First-principles data

compound  system  theory  remark  result
gaseous MgCp(NHtBu)  name: (tert-butylamido)(cyclopentadienyl)magnesium  binary-encounter-Bethe (BEB) theory on G0W0 levels//ωB97X-D3(BJ)  not checked against measurements  total EI cross section (8 eV) 0.0692 Å²; total EI cross section (10 eV) 0.904 Å²; total EI cross section (12 eV) 2.24 Å²; total EI cross section (15 eV) 5.45 Å²; total EI cross section (20 eV) 12.0 Å²; total EI cross section (30 eV) 21.2 Å²
gaseous W(PF3)2  name: bis(trifluorophosphine)tungsten  binary-encounter-Bethe (BEB) theory on G0W0 levels//ωB97X-D3(BJ)  not checked against measurements  total EI cross section (8 eV) 0.0803 Å²; total EI cross section (10 eV) 1.12 Å²; total EI cross section (12 eV) 2.24 Å²; total EI cross section (15 eV) 3.80 Å²; total EI cross section (20 eV) 6.96 Å²; total EI cross section (30 eV) 12.4 Å²
gaseous SnBr  name: tin monobromide  binary-encounter-Bethe (BEB) theory on G0W0 levels//ωB97X-D3(BJ)  not checked against measurements  total EI cross section (8 eV) 0.257 Å²; total EI cross section (10 eV) 0.791 Å²; total EI cross section (12 eV) 1.87 Å²; total EI cross section (15 eV) 3.72 Å²; total EI cross section (20 eV) 6.18 Å²; total EI cross section (30 eV) 8.64 Å²
gaseous Ga(SiH3)  name: (silyl)gallium  binary-encounter-Bethe (BEB) theory on G0W0 levels//ωB97X-D3(BJ)  not checked against measurements  total EI cross section (8 eV) 0.0971 Å²; total EI cross section (10 eV) 0.801 Å²; total EI cross section (12 eV) 1.42 Å²; total EI cross section (15 eV) 3.06 Å²; total EI cross section (20 eV) 5.34 Å²; total EI cross section (30 eV) 7.85 Å²
gaseous Mo(NtBu)2(OH)  name: bis(tert-butylimido)(hydroxo)molybdenum  binary-encounter-Bethe (BEB) theory on G0W0 levels//ωB97X-D3(BJ)  not checked against measurements  total EI cross section (8 eV) 0.0264 Å²; total EI cross section (10 eV) 0.581 Å²; total EI cross section (12 eV) 1.79 Å²; total EI cross section (15 eV) 5.51 Å²; total EI cross section (20 eV) 13.5 Å²; total EI cross section (30 eV) 24.7 Å²
gaseous NbMe4  name: tetramethylniobium  binary-encounter-Bethe (BEB) theory on G0W0 levels//ωB97X-D3(BJ)  not checked against measurements  total EI cross section (8 eV) 0.202 Å²; total EI cross section (10 eV) 0.538 Å²; total EI cross section (12 eV) 1.78 Å²; total EI cross section (15 eV) 4.24 Å²; total EI cross section (20 eV) 8.98 Å²; total EI cross section (30 eV) 15.1 Å²
gaseous In(tBu)2  name: bis(tert-butyl)indium  binary-encounter-Bethe (BEB) theory on G0W0 levels//ωB97X-D3(BJ)  not checked against measurements  total EI cross section (8 eV) 0.410 Å²; total EI cross section (10 eV) 1.28 Å²; total EI cross section (12 eV) 2.30 Å²; total EI cross section (15 eV) 5.33 Å²; total EI cross section (20 eV) 11.9 Å²; total EI cross section (30 eV) 21.1 Å²
gaseous MoCp2Cl2  name: dichlorobis(cyclopentadienyl)molybdenum  binary-encounter-Bethe (BEB) theory on G0W0 levels//ωB97X-D3(BJ)  not checked against measurements  total EI cross section (8 eV) 0.260 Å²; total EI cross section (10 eV) 1.37 Å²; total EI cross section (12 eV) 4.03 Å²; total EI cross section (15 eV) 8.84 Å²; total EI cross section (20 eV) 17.0 Å²; total EI cross section (30 eV) 28.3 Å²
gaseous Mo(EtCp)(NO)  name: (ethylcyclopentadienyl)(nitrosyl)molybdenum  binary-encounter-Bethe (BEB) theory on G0W0 levels//ωB97X-D3(BJ)  not checked against measurements; a ground state's spin is unsure  total EI cross section (8 eV) 0.362 Å²; total EI cross section (10 eV) 1.68 Å²; total EI cross section (12 eV) 3.31 Å²; total EI cross section (15 eV) 6.33 Å²; total EI cross section (20 eV) 12.1 Å²; total EI cross section (30 eV) 20.3 Å²
gaseous TiCl(OH)  name: chloro(hydroxo)titanium  binary-encounter-Bethe (BEB) theory on G0W0 levels//ωB97X-D3(BJ)  not checked against measurements  total EI cross section (8 eV) 0.0295 Å²; total EI cross section (10 eV) 0.231 Å²; total EI cross section (12 eV) 0.598 Å²; total EI cross section (15 eV) 2.13 Å²; total EI cross section (20 eV) 4.35 Å²; total EI cross section (30 eV) 7.14 Å²
gaseous RuMe  name: methylruthenium  binary-encounter-Bethe (BEB) theory on Hartree-Fock orbitals with an ωB97M-V threshold  not checked against measurements  total EI cross section (8 eV) 0.143 Å²; total EI cross section (10 eV) 0.787 Å²; total EI cross section (12 eV) 1.59 Å²; total EI cross section (15 eV) 3.05 Å²; total EI cross section (20 eV) 5.31 Å²
gaseous GaMeEt  name: ethyl(methyl)gallium  binary-encounter-Bethe (BEB) theory on G0W0 levels//ωB97X-D3(BJ)  not checked against measurements  total EI cross section (8 eV) 0.173 Å²; total EI cross section (10 eV) 0.590 Å²; total EI cross section (12 eV) 1.16 Å²; total EI cross section (15 eV) 2.55 Å²; total EI cross section (20 eV) 5.57 Å²; total EI cross section (30 eV) 9.60 Å²
gaseous MoO(acac)  name: (acetylacetonato)oxomolybdenum  binary-encounter-Bethe (BEB) theory on G0W0 levels//ωB97X-D3(BJ)  not checked against measurements; a ground state's spin is unsure  total EI cross section (8 eV) 0.472 Å²; total EI cross section (10 eV) 1.28 Å²; total EI cross section (12 eV) 2.33 Å²; total EI cross section (15 eV) 4.57 Å²; total EI cross section (20 eV) 9.33 Å²; total EI cross section (30 eV) 16.2 Å²
gaseous MnCl(CO)  name: carbonylchloromanganese  binary-encounter-Bethe (BEB) theory on G0W0 levels//ωB97X-D3(BJ)  not checked against measurements  total EI cross section (8 eV) 0.0396 Å²; total EI cross section (10 eV) 0.182 Å²; total EI cross section (12 eV) 0.571 Å²; total EI cross section (15 eV) 1.77 Å²; total EI cross section (20 eV) 3.81 Å²; total EI cross section (30 eV) 6.82 Å²
gaseous WCpH  name: (cyclopentadienyl)hydridotungsten  binary-encounter-Bethe (BEB) theory on G0W0 levels//ωB97X-D3(BJ)  not checked against measurements  total EI cross section (8 eV) 0.698 Å²; total EI cross section (10 eV) 1.86 Å²; total EI cross section (12 eV) 3.59 Å²; total EI cross section (15 eV) 6.18 Å²; total EI cross section (20 eV) 10.3 Å²; total EI cross section (30 eV) 15.8 Å²
gaseous ScCp2  name: bis(cyclopentadienyl)scandium  binary-encounter-Bethe (BEB) theory on G0W0 levels//ωB97X-D3(BJ)  not checked against measurements  total EI cross section (8 eV) 0.638 Å²; total EI cross section (10 eV) 2.00 Å²; total EI cross section (12 eV) 3.76 Å²; total EI cross section (15 eV) 7.20 Å²; total EI cross section (20 eV) 13.2 Å²; total EI cross section (30 eV) 21.7 Å²
gaseous Ru(CO)2(CNMe)  name: dicarbonyl(methyl isocyanide)ruthenium  binary-encounter-Bethe (BEB) theory on G0W0 levels//ωB97X-D3(BJ)  not checked against measurements  total EI cross section (8 eV) 0.551 Å²; total EI cross section (10 eV) 1.85 Å²; total EI cross section (12 eV) 3.10 Å²; total EI cross section (15 eV) 5.01 Å²; total EI cross section (20 eV) 9.05 Å²; total EI cross section (30 eV) 14.9 Å²
gaseous Co(MeCp)(chd)  name: (1,3-cyclohexadiene)(methylcyclopentadienyl)cobalt  binary-encounter-Bethe (BEB) theory on Hartree-Fock orbitals with an ωB97M-V threshold  not checked against measurements; its ionization threshold is unsure  total EI cross section (8 eV) 0.204 Å²; total EI cross section (10 eV) 1.05 Å²; total EI cross section (12 eV) 2.33 Å²; total EI cross section (15 eV) 4.81 Å²; total EI cross section (20 eV) 10.3 Å²; total EI cross section (30 eV) 19.1 Å²
gaseous V(NMe2)  name: (dimethylamido)vanadium  binary-encounter-Bethe (BEB) theory on G0W0 levels//ωB97X-D3(BJ)  not checked against measurements  total EI cross section (8 eV) 0.432 Å²; total EI cross section (10 eV) 1.47 Å²; total EI cross section (12 eV) 2.50 Å²; total EI cross section (15 eV) 4.11 Å²; total EI cross section (20 eV) 7.06 Å²; total EI cross section (30 eV) 10.9 Å²
gaseous MoCl(OEt)  name: chloro(ethoxo)molybdenum  binary-encounter-Bethe (BEB) theory on G0W0 levels//ωB97X-D3(BJ)  not checked against measurements  total EI cross section (8 eV) 0.00857 Å²; total EI cross section (10 eV) 0.435 Å²; total EI cross section (12 eV) 1.26 Å²; total EI cross section (15 eV) 3.45 Å²; total EI cross section (20 eV) 7.25 Å²; total EI cross section (30 eV) 12.3 Å²
gaseous HfO(OH)  name: hydroxooxohafnium  binary-encounter-Bethe (BEB) theory on G0W0 levels//ωB97X-D3(BJ)  not checked against measurements  total EI cross section (8 eV) 0.101 Å²; total EI cross section (10 eV) 0.498 Å²; total EI cross section (12 eV) 1.09 Å²; total EI cross section (15 eV) 2.43 Å²; total EI cross section (20 eV) 4.33 Å²; total EI cross section (30 eV) 6.62 Å²
gaseous V(OH)  name: hydroxovanadium  binary-encounter-Bethe (BEB) theory on G0W0 levels//ωB97X-D3(BJ)  not checked against measurements  total EI cross section (8 eV) 0.198 Å²; total EI cross section (10 eV) 0.788 Å²; total EI cross section (12 eV) 1.41 Å²; total EI cross section (15 eV) 2.44 Å²; total EI cross section (20 eV) 3.86 Å²; total EI cross section (30 eV) 5.54 Å²
gaseous ZrCl2(OH)  name: dichloro(hydroxo)zirconium  binary-encounter-Bethe (BEB) theory on G0W0 levels//ωB97X-D3(BJ)  not checked against measurements  total EI cross section (8 eV) 0.0498 Å²; total EI cross section (10 eV) 0.318 Å²; total EI cross section (12 eV) 0.590 Å²; total EI cross section (15 eV) 2.61 Å²; total EI cross section (20 eV) 5.88 Å²; total EI cross section (30 eV) 9.95 Å²
gaseous Nb(NtBu)Cl  name: (tert-butylimido)chloroniobium  binary-encounter-Bethe (BEB) theory on G0W0 levels//ωB97X-D3(BJ)  not checked against measurements  total EI cross section (8 eV) 0.196 Å²; total EI cross section (10 eV) 0.831 Å²; total EI cross section (12 eV) 1.97 Å²; total EI cross section (15 eV) 5.03 Å²; total EI cross section (20 eV) 10.5 Å²; total EI cross section (30 eV) 17.6 Å²
gaseous TeMe  name: methyltellurium  binary-encounter-Bethe (BEB) theory on G0W0 levels//ωB97X-D3(BJ)  not checked against measurements  total EI cross section (8 eV) 0.00400 Å²; total EI cross section (10 eV) 0.737 Å²; total EI cross section (12 eV) 1.71 Å²; total EI cross section (15 eV) 3.13 Å²; total EI cross section (20 eV) 5.28 Å²; total EI cross section (30 eV) 7.81 Å²
gaseous HfF(OH)2  name: fluorodihydroxohafnium  binary-encounter-Bethe (BEB) theory on G0W0 levels//ωB97X-D3(BJ)  not checked against measurements  total EI cross section (8 eV) 0.195 Å²; total EI cross section (10 eV) 0.572 Å²; total EI cross section (12 eV) 0.881 Å²; total EI cross section (15 eV) 1.86 Å²; total EI cross section (20 eV) 3.84 Å²; total EI cross section (30 eV) 6.57 Å²
gaseous TiCpH2  name: (cyclopentadienyl)dihydridotitanium  binary-encounter-Bethe (BEB) theory on G0W0 levels//ωB97X-D3(BJ)  not checked against measurements  total EI cross section (8 eV) 0.0110 Å²; total EI cross section (10 eV) 0.283 Å²; total EI cross section (12 eV) 1.52 Å²; total EI cross section (15 eV) 3.55 Å²; total EI cross section (20 eV) 7.18 Å²; total EI cross section (30 eV) 12.2 Å²
gaseous LaCp2(SiH3)  name: bis(cyclopentadienyl)(silyl)lanthanum  binary-encounter-Bethe (BEB) theory on G0W0 levels//ωB97X-D3(BJ)  not checked against measurements  total EI cross section (8 eV) 0.232 Å²; total EI cross section (10 eV) 2.02 Å²; total EI cross section (12 eV) 4.63 Å²; total EI cross section (15 eV) 9.42 Å²; total EI cross section (20 eV) 17.2 Å²; total EI cross section (30 eV) 27.7 Å²
gaseous MnCp(C2H4)(CO)2  name: dicarbonyl(cyclopentadienyl)(ethylene)manganese  binary-encounter-Bethe (BEB) theory on G0W0 levels//ωB97X-D3(BJ)  not checked against measurements  total EI cross section (8 eV) 0.0917 Å²; total EI cross section (10 eV) 0.779 Å²; total EI cross section (12 eV) 1.95 Å²; total EI cross section (15 eV) 4.21 Å²; total EI cross section (20 eV) 9.70 Å²; total EI cross section (30 eV) 18.3 Å²
gaseous Mo(iPrCp)  name: (isopropylcyclopentadienyl)molybdenum  binary-encounter-Bethe (BEB) theory on G0W0 levels//ωB97X-D3(BJ)  not checked against measurements  total EI cross section (8 eV) 0.794 Å²; total EI cross section (10 eV) 2.43 Å²; total EI cross section (12 eV) 4.22 Å²; total EI cross section (15 eV) 7.79 Å²; total EI cross section (20 eV) 13.9 Å²; total EI cross section (30 eV) 22.2 Å²
gaseous Zr(NH2)(NMe2)  name: amido(dimethylamido)zirconium  binary-encounter-Bethe (BEB) theory on G0W0 levels//ωB97X-D3(BJ)  not checked against measurements; a ground state's spin is unsure; spin-contaminated  total EI cross section (8 eV) 1.38 Å²; total EI cross section (10 eV) 2.69 Å²; total EI cross section (12 eV) 4.13 Å²; total EI cross section (15 eV) 6.29 Å²; total EI cross section (20 eV) 10.0 Å²; total EI cross section (30 eV) 14.7 Å²
gaseous SnCp2  name: bis(cyclopentadienyl)tin  binary-encounter-Bethe (BEB) theory on G0W0 levels//ωB97X-D3(BJ)  not checked against measurements  total EI cross section (8 eV) 0.0206 Å²; total EI cross section (10 eV) 1.44 Å²; total EI cross section (12 eV) 3.50 Å²; total EI cross section (15 eV) 7.18 Å²; total EI cross section (20 eV) 13.6 Å²; total EI cross section (30 eV) 22.5 Å²